{"compound": "LiNpSb2", "space_group": "P4/nmm, #129", "method": "the Hubbard-I limit (on PBEsol, with multiplets scaled as the lanthanides' are)", "valence of the f ion in the Hubbard-I limit": 3, "energy cost of promoting an electron from the occupied bands into the f states within Hubbard-I [eV]": 3.6}